Computed values

orthorhombic FeCo₃ (#74) | r2SCAN | number of electrons in occupied 3d states per Fe atom: 6.7 | E_F-referenced center of mass of the occupied Fe 3d partial DOS: -3.42 eV | number of electrons in occupied 3d states per Co atom: 7.7 | E_F-referenced center of mass of the occupied Co 3d partial DOS: -3.15 eV
CuZrNS (R-3m) | r2SCAN | number of electrons in occupied 3p states per S atom: 4.9 | S 3p-band center vs. VBM (occupied states): -4.31 eV
orthorhombic Nb₆WMo (#38) | r2SCAN | number of electrons in occupied 4d states per Nb atom: 4.2 | E_F-referenced center of mass of the occupied Nb 4d partial DOS: -1.81 eV | number of electrons in occupied 5d states per W atom: 4.9 | E_F-referenced center of mass of the occupied W 5d partial DOS: -1.91 eV | number of electrons in occupied 4d states per Mo atom: 5.2 | E_F-referenced center of mass of the occupied Mo 4d partial DOS: -1.88 eV
orthorhombic CuN₄S₄Cl₂ (#62) | r2SCAN+rVV10 | number of electrons in occupied 3p states per Cl atom: 5.5 | Cl 3p-band center vs. VBM (occupied states): -2.63 eV